Simulation summary

Within GGA-PBE, Ni replacing Ti (Ni<sub>Ti</sub>) in tausonite (SrTiO<sub>3</sub>) (1 in 8) is found to have a substitution energy E<sub>sub</sub> of 8.1 eV.

Within SevenNet-0 (machine-learned potential), Cu3Zr2Zn (space group P-3m1) is found to have a heat of formation of -0.1 eV per atom.

The (10-10) surface of Al5GaAs6 (space group P31m) (6.1 Å film) was studied in GGA-PBE, where its E<sub>vac</sub> − E<sub>CBM</sub> equals 4.5 eV.

The (001) surface plane of ZrTiN<sub>2</sub> (space group #59) (12.4 Å film) was studied in WC, where its N(E) within ~0.2 eV of E<sub>F</sub> equals 0.486 states/eV per atom.

RuPdZnPb (space group #99) was studied in rev-vdW-DF2, where its N(E) within ~0.2 eV of E<sub>F</sub> equals 0.423 states/eV per atom and its average Fermi velocity equals 4.922 10⁵ m/s.

Within SCAN, the (001) surface plane of tetragonal rutile SnO<sub>2</sub> (6.4 Å film) is found to have an IP of 7.3 eV. Experiment gives SnO2 (P42/mnm) an ionisation energy of 8.6 eV.

Within BLYP+D3(BJ), Al<sub>2</sub>O<sub>3</sub> (space group #148) (remark: doubtful: it includes the strain energy of another functional's geometry) is found to have a heat of formation of -3.3 eV per atom. As measured, Al2O3 (phase not stated) has a formation enthalpy of -1676 kJ/mol (298.15 K).

Within DFT-LDA, N replacing C (N<sub>C</sub>) (6-fold site) in Sc<sub>4</sub>C<sub>3</sub> (space group #166) (4.76% N) is found to have a lattice parameter a of 3.686 Å, a lattice parameter c of 27.05 Å, a doped-site bond distance d<sub>avg</sub>, averaged over the 6 nearest neighbours of 2.358 Å and a relative change in volume per atom of -0.476 %.